Calculated properties

r2SCAN+rVV10 gives CuAu3(110) on top of CdP2(100) (remark: this method failed a lab check: work of separation) a work of separation of 1.65 J/m².
r2SCAN+rVV10 gives NaInSe2(10-14) on top of ThO2(110) a work of separation of 0.946 J/m², a shortest distance across the interface of 2.28 Å and an interfacial dipole of 1.83 eV.
r2SCAN+rVV10 gives SrPd2(111) on top of YPt2(111) a work of separation of 3.06 J/m², a shortest distance across the interface of 2.74 Å and a CPD of 0.339 eV.
r2SCAN+rVV10 gives BaS(100) on top of InAs(110) a work of separation of 0.367 J/m², a shortest distance across the interface of 2.66 Å and an interfacial dipole of -1.15 eV.
r2SCAN+rVV10 gives Sm(0001) on top of rhombohedral MoS2(0001) (remark: this method failed a lab check: work of separation) a work of separation of 1.65 J/m².
r2SCAN+rVV10 predicts that Pm-3m BaMoO3(111) on P6/mmm BaAg5(0001) has a work of separation of 1.90 J/m², a shortest distance across the interface of 2.58 Å and a CPD of 0.780 eV.
r2SCAN+rVV10 gives C2/m Ga2O3(100) on C2/c SrGa4O7(100) a work of separation of 1.48 J/m², a shortest distance across the interface of 1.94 Å and an interfacial dipole of -1.35 eV.
r2SCAN+rVV10 gives TaSb2(001) on top of Lu2WO6(001) (remark: this method failed a lab check: work of separation) a work of separation of 2.34 J/m².
r2SCAN+rVV10 gives SrO(100) on top of tetragonal ZrO2(100), fit 4 a work of separation of 1.03 J/m², a shortest distance across the interface of 2.08 Å and an interfacial dipole of -1.49 eV.
r2SCAN+rVV10 gives Mo2N(001) on top of LuNiSb(110) (remark: this method failed a lab check: work of separation) a work of separation of 2.45 J/m².
r2SCAN+rVV10 predicts that Na(100) on top of In(101), fit 4 has a work of separation of 0.729 J/m², a shortest distance across the interface of 3.11 Å and a CPD of -1.35 eV.
r2SCAN+rVV10 predicts that R-3m Bi2Te2Se(0001) on Fm-3m BaF2(111) has a work of separation of 0.300 J/m², a shortest distance across the interface of 3.50 Å and an interfacial dipole of 0.0720 eV.
r2SCAN+rVV10 gives Au(111) on top of ferroelectric orthorhombic HfO2(110), fit 3 (remark: this method failed a lab check: work of separation) a work of separation of 1.10 J/m².
r2SCAN+rVV10 predicts that MnSe(100) on top of CdZnTe2(100) [zincblende (110)] has a work of separation of 0.299 J/m², a shortest distance across the interface of 2.94 Å and an interfacial dipole of -0.126 eV.
r2SCAN+rVV10 gives trigonal Si3N4(10-10) on top of Ba3P14(010), fit 3 a work of separation of 1.35 J/m², a shortest distance across the interface of 1.75 Å and an interfacial dipole of -1.33 eV.
r2SCAN+rVV10 predicts that CoGe2(110) on top of Cu2GeTe3(010) has a work of separation of 1.52 J/m², a shortest distance across the interface of 2.40 Å and a CPD of -0.106 eV.